We ran r2SCAN+SOC on Ag2RbPS4 (I-42m) and found that its formation energy per atom is -0.61 eV atom⁻¹.
When 3C-AlN (uniaxial strain ε = -1% along [110]) is calculated with GGA-PBEsol, the energy relative to the unstrained structure is 1.054 meV atom⁻¹ and the uniaxial stress σ (positive in tension) is -3.188 GPa.
When Ge3Si2C (I-4m2) (biaxially strained by -1% in the (001) plane) is calculated with PET-MAD-S 1.6 (machine-learned potential), the energy relative to the unstrained structure is 1.935 meV atom⁻¹ and the ⟨σ∥⟩ (tension positive) is -1.736 GPa.
When RhPd5 (P4/mmm) (biaxially strained by -2% in the (100) plane) is calculated with r2SCAN+D3(BJ)-ATM, the DOS within ~0.2 eV of EF is 1.820 states/eV per atom, the energy relative to the unstrained structure is 10.11 meV atom⁻¹ and the ⟨σ∥⟩ (tension positive) is -5.457 GPa.
When Na2PtI6 (R-3) (uniaxial strain ε = +3% along [11-20]) is calculated with HLE16, the theoretical minimum direct energy gap is 1.227 eV.
We ran HSE on Ca2IrH5 (I4mm) (on the lattice of Sr2IrH5) and found that its theoretical minimum direct energy gap is 1.581 eV.
We ran PBEsol on HSE06 bands + SOC on TlSe-type KInS2 and found that its isotropically averaged electron mobility μe at 300 K is 104.4 cm2/V·s, its electron mobility (⊥ c, 300 K) is 86.52 cm2/V·s and its electron mobility (∥ c, 300 K) is 140.1 cm2/V·s.
We ran GGA-PBEsol on NaOsF6 (R-3m) (remark: without LO-TO splitting) and found that its maximum zone-center phonon frequency (no LO-TO splitting) is 673 1/cm.